transition-state theory on r2SCAN+rVV10 run on non-crystalline Si3N4 with 4.3 surface NH2 and 4.3 surface NH per square nanometer, reaction [C4H10O3Si]H* + Hf(NMe2)4 → [C4H10O3Si]Hf(NMe2)3* + HNMe2 (Hf(NMe2)4 = tetrakis(dimethylamido)hafnium) at a full inhibitor layer of butyltrihydroxysilane (bound by Si(nBu)(OH)3 + NH2* → SiC4H11O3* + NH3; 3.4 per nm²), less one molecule per cell,, 1.16 nm² surface unit cell, gas-phase pressure of 10 Pa (remark: not checked against measurements; an unconfirmed saddle; its edge-sharing tetrahedra may be unusually reactive; one patch of a glass that a learned potential made; the reference layer relaxed to a lower form; the slab has a lower form; with estimated vibrations) finished: Arrhenius Ea of the reaction from the adsorbed state at 250 °C = 0.06 eV, log10(A / s⁻¹) for the reaction from the adsorbed state at 250 °C = 9.5, log10[k(250 °C)/s⁻¹] for the adsorbed precursor state reacting = 8.9, log10 kr (reverse reaction, kr in s⁻¹) at 250 °C = 7.3, log10 of the reactive uptake coefficient at 250 °C = 0.0
transition-state theory on HSE06-D3(BJ)//r2SCAN+rVV10 run on amorphous SiO2 with 4.1 OH per 100 Å² of surface, reaction [C4H10O2Si]H* + HfCl4 → [C4H10O2Si]HfCl3* + HCl at a full inhibitor layer of butyltrihydroxysilane (bound by Si(nBu)(OH)3 + H* → SiC4H11O2* + H2O; 2.8 per nm²), 1.45 nm² surface unit cell, gas-phase pressure of 10 Pa (remark: not checked against measurements; one patch of a glass that a learned potential made; the slab has a lower form; with estimated vibrations) finished: Arrhenius Ea of the reaction from the adsorbed state at 250 °C = 0.77 eV, log10[k(250 °C)/s⁻¹] for the adsorbed precursor state reacting = 5.7, log10 kr (reverse reaction, kr in s⁻¹) at 250 °C = 11.8, Arrhenius activation energy for desorption of the gaseous product at 250 °C = 0.29 eV, log10[k_des(product) (s⁻¹)] at 250 °C = 12.8, log10 of the reactive uptake coefficient at 250 °C = 0.0
transition-state theory on r2SCAN+rVV10 run on bare W(110), reaction AlMe2(OiPr) → AlC4H10O* + CH3* (AlMe2(OiPr) = isopropoxodimethylaluminium) at a full inhibitor layer of (dimethylamino)trimethylsilane (bound by SiMe3(NMe2) → SiC5H14N* + ½ H2; 2.0 per nm²), less one molecule per cell,, 1.48 nm² cell, gas at 10 Pa (remark: not checked against measurements; from a constrained structure, not a true saddle; with estimated vibrations) finished: Arrhenius Ea of the reaction from the adsorbed state at 250 °C = 0.01 eV, log10(A / s⁻¹) for the reaction from the adsorbed state at 250 °C = 13.1, log10[k(250 °C)/s⁻¹] for the adsorbed precursor state reacting = 13.0, log10 kr (reverse reaction, kr in s⁻¹) at 250 °C = 11.2, log₁₀ of the forward reaction rate per surface site (s⁻¹) at 250 °C, back reaction ignored = 4.3
transition-state theory on r2SCAN+rVV10 run on amorphous Al2O3 with 7.2 OH per nm², reaction [C2H3O2]* + MoOCl4 → Cl* + [C2H3O2]MoOCl3* at a full inhibitor layer of acetic acid (bound by AcOH + OH* → C2H3O2* + H2O; 5.4 per nm²), 1.11 nm² cell, gas at 10 Pa (remark: not checked against measurements; an unconfirmed saddle; one patch of a glass that a learned potential made; other bonds change too; the reference layer relaxed to a lower form; the slab has a lower form; with estimated vibrations) finished: Arrhenius Ea of the reaction from the adsorbed state at 400 °C = 2.16 eV, log10(A / s⁻¹) for the reaction from the adsorbed state at 400 °C = 13.2, log10[k(400 °C)/s⁻¹] for the adsorbed precursor state reacting = -3.0, log10 kr (reverse reaction, kr in s⁻¹) at 400 °C = 7.4, log₁₀ of the forward reaction rate per surface site (s⁻¹) at 400 °C, back reaction ignored = -9.1
transition-state theory on optB88-vdW//r2SCAN+rVV10 run on O-terminated TiN(111) with 1 ML O on the sites of the next N layer and H on 1/3 of the O atoms, reaction OH* + Hacac → acac* + H2O (Hacac = acetylacetone (enol)), 0.93 nm² surface unit cell, gas-phase pressure of 10 Pa (remark: r2SCAN+rVV10 missed its lab check on sticking probabilities; a higher saddle may lie on the way) finished: Arrhenius Ea of the reaction from the adsorbed state at 250 °C = 3.01 eV, log10[k(250 °C)/s⁻¹] for the adsorbed precursor state reacting = -15.7, log10 kr (reverse reaction, kr in s⁻¹) at 250 °C = -6.2, log10 of the reactive uptake coefficient at 250 °C = -23.6
transition-state theory on rev-vdW-DF2//r2SCAN+rVV10 run on H-covered Ru(0001) (1 ML, fcc sites), reaction MoO2Cl2 → MoO2Cl* + Cl*, 1.01 nm² surface unit cell, gas-phase pressure of 10 Pa (remark: this method missed its lab check on sticking probabilities; a lower path may exist; another reaction may be faster) finished: Arrhenius Ea of the reaction from the adsorbed state at 250 °C = 1.01 eV, log10[k(250 °C)/s⁻¹] for the adsorbed precursor state reacting = 2.4, log10 kr (reverse reaction, kr in s⁻¹) at 250 °C = 5.8, log₁₀ of the forward reaction rate per surface site (s⁻¹) at 250 °C, back reaction ignored = -7.1
transition-state theory on r2SCAN+rVV10 run on amorphous HfO2 with 6.7 OH per nm², reaction O-H* + Hf(NMe2)4 → O-Hf(NMe2)3* + HNMe2 (Hf(NMe2)4 = tetrakis(dimethylamido)hafnium) at a full inhibitor layer of pivalic acid (bound by tBuCOOH + OH* → C5H9O2* + H2O; 3.3 per nm²), less one molecule per cell,, 1.19 nm² cell, gas at 10 Pa (remark: not checked against measurements; one patch of a glass that a learned potential made; with estimated vibrations) finished: Arrhenius Ea of the reaction from the adsorbed state at 250 °C = 0.96 eV, log10(A / s⁻¹) for the reaction from the adsorbed state at 250 °C = 7.9, log10[k(250 °C)/s⁻¹] for the adsorbed precursor state reacting = -1.3, log10 kr (reverse reaction, kr in s⁻¹) at 250 °C = 8.5, log10 of the reactive uptake coefficient at 250 °C = -11.4
transition-state theory on rev-vdW-DF2//r2SCAN+rVV10 run on bare Cu(111) slab, reaction SiMe3(NMe2) → C5H14NSi* + H* (by C-H scission; SiMe3(NMe2) = (dimethylamino)trimethylsilane), 0.88 nm² surface unit cell, gas-phase pressure of 10 Pa (remark: this method missed its lab check on sticking probabilities) finished: Arrhenius Ea of the reaction from the adsorbed state at 250 °C = 0.74 eV, log10[k(250 °C)/s⁻¹] for the adsorbed precursor state reacting = 6.0, log10 kr (reverse reaction, kr in s⁻¹) at 250 °C = 9.7, log10 of the reactive uptake coefficient at 250 °C = -6.3